Computed values

Within r2SCAN, a Pd-on-Zr substitution (Pd<sub>Zr</sub>) in Ruddlesden-Popper Ba<sub>2</sub>O<sub>4</sub>Zr (1/5 substitution) is found to have a calculated maximum bandgap in the neighbourhood of the Fermi energy of 2.349 eV and a calculated HOMO-LUMO energy gap ΔE<sub>HL</sub> of 2.349 eV.